## Heusler SnCo₂Zr
PBEsol results
DOS near E_F (about ±0.2 eV): 0.306 states/eV per atom
⟨v_F⟩: 3.594 10⁵ m/s
largest local magnetic moment (spin contribution): 1.030 μ_B

## ZnPt₆Sb [P4/mmm, No. 123], (001) biaxial strain, ε = -1.2%
PBEsol results
DOS near E_F (about ±0.2 eV): 0.518 states/eV per atom
strain energy: 4.003 meV/atom
mean biaxial stress (tension positive): -3.518 GPa

## Ni₂Rh₄Ti₂B [I4/mmm, No. 139]
LDA results
DOS near E_F (about ±0.2 eV): 0.653 states/eV per atom

## body-centered cubic W, -0.75% uniaxial deformation along [111]
LDA results
remark: doubtful: the pseudopotential, basis or grid may have caused an error
DOS near E_F (about ±0.2 eV): 0.589 states/eV per atom